Calculated properties

Within GGA-PBEsol, monoclinic AgNaF2 [P21/m] is found to have an average distance between Ag and its 8 nearest neighbours of 2.568 Å.